DFT results

non-crystalline MgO-SiO₂ (molar ratio 51:49) / HSE06 (remark: a learned potential made the glass) / computed band gap (tail states included): 5.303 eV
amorphous Si83Y11Al6 oxide / r2SCAN (remark: a learned potential made the glass) / computed band gap (tail states included): 4.913 eV